DFT results

Crystal; System; Theory; Remark; Energy barrier measured from the isolated adsorbed reactants [eV]
step in which adsorbed CH3C(CH3)N and adsorbed O react to give adsorbed CH3C(CH2)N and adsorbed OH on Ni(111); -; optB88-vdW//rev-vdW-DF2; the same calculation in rev-vdW-DF2 missed its lab check; 1.01
IrCl(CO)3* + AlH2* → Ir(CO)3* + AlH2Cl* on Ir(111); -; rev-vdW-DF2; "this method missed its lab check; a bond is so stretched that an adsorbate may be little more than its pieces"; 0.29
reaction Ru(cymene)* + O* → Ru* + cyclo[C(CH(CH3)2)CH(O)CHC(CH3)CHCH]* on Ru(0001); cymene: p-cymene; r2SCAN+rVV10//rev-vdW-DF2; "the same calculation in rev-vdW-DF2 missed its lab check; the saddle is only one stage's, and another may be higher; DFT didn't follow the whole path"; 2.17
surface step Si2H6* + F* ⟶ SiH3SiH2* + HF* on Mo3Si(110) terminated by Si; -; optB88-vdW//rev-vdW-DF2; "the same calculation in rev-vdW-DF2 missed its lab check; an adsorbate has partly split"; 1.31
step in which adsorbed CH2C(O)CHCCHCH and adsorbed O react to give adsorbed CH2C(O)CHCCHC and adsorbed OH on Rh(111); -; rev-vdW-DF2; this method missed its lab check; 1.52
step in which adsorbed CH2CH and adsorbed O react to give adsorbed C2H2 and adsorbed OH on Mo(321); -; RPBE//rev-vdW-DF2; -; 1.20
the reaction CH3C(CH2)NC(CH3)NC(CH2)CH2* + O* → CH3C(CH)NC(CH3)NC(CH2)CH2* + OH* on Cu(111); -; r2SCAN+rVV10//rev-vdW-DF2; the same calculation in rev-vdW-DF2 missed its lab check; 0.78
reaction ScHCp2* + H* → ScCp2* + H2* on Al/Sc-terminated Al3Sc(111); -; optB88-vdW//rev-vdW-DF2; "the same calculation in rev-vdW-DF2 missed its lab check; only an estimate, as no saddle converged"; 1.21
Al(CH3CH(CH2)CH3)3F* + RuF4* → Al(CH3CH(CH2)CH3)2F* + Ru(CH3CH(CH2)CH3)F4* on the Al-terminated RuAl(100) surface; -; r2SCAN+rVV10//rev-vdW-DF2; "the same calculation in rev-vdW-DF2 missed its lab check; the barrier may be too low, as DFT didn't follow the whole path"; 1.04
SiCH3* + H* → CH4* + Si* step on the Si-terminated (111) facet of NiSi2; -; r2SCAN+rVV10//rev-vdW-DF2; the same calculation in rev-vdW-DF2 missed its lab check; 2.02
the reaction Ti(CH3)* + H* → Ti* + CH4* on Si-terminated C49-TiSi2(021) (axes a < c < b); -; optB88-vdW//rev-vdW-DF2; "the same calculation in rev-vdW-DF2 missed its lab check; the saddle is only one stage's, and another may be higher; DFT didn't follow the whole path"; 0.93
the reaction Pt(CH3)* + O* → Pt(CH2)* + OH* on Pt(111); -; r2SCAN+rVV10//rev-vdW-DF2; the same calculation in rev-vdW-DF2 missed its lab check; 1.61